Calculated properties

Formula	System	Method	Remark	Onset of the O K-edge absorption (where the cross-section reaches 0.25 Mb) [eV]	Centroid of the O K-edge absorption (over 528 to 548 eV) [eV]	Peak energy of the O K-edge absorption (1st of 3 peaks) [eV]	Peak energy of the O K-edge absorption (2nd of 3 peaks) [eV]	Peak energy of the O K-edge absorption (3rd of 3 peaks) [eV]
low-density non-crystalline InGaZnO4 (mass density 5.24 g/cm³)	O atom (neighbours Ga at 1.81 Å (which has 4 O), Zn at 1.93 Å (4 O), In at 2.04 Å (5 O)), pristine, quenched model 5, 1 eV broadening, energies calibrated against the measured ZnO peak	r2SCAN with a full core hole	such values missed their lab check; a learned potential made the glass	532.25	538.76	534.3	537.5	540.6